Calculated properties

* La2AgSbO6 (No. 14): DFT (r2SCAN) average volume per atom 14.4 Å³/atom
* Zn4Mo4O15(O2) (No. 8): DFT (r2SCAN) average volume per atom 12.9 Å³/atom
* MgAg6Al2 (No. 164): DFT (r2SCAN) average volume per atom 17.1 Å³/atom
* HfIr5Ga2 (No. 139): DFT (r2SCAN) average volume per atom 14.6 Å³/atom
* ScRh2Sb (No. 139): DFT (r2SCAN) average volume per atom 16.4 Å³/atom
* B2AsP (No. 122): HSE06+D3 average volume per atom 12.2 Å³/atom
* K2Au3Te3 (P-62m): DFT (r2SCAN) average volume per atom 35.6 Å³/atom
* TmRh2Ge2 (No. 139): DFT (r2SCAN) average volume per atom 17.1 Å³/atom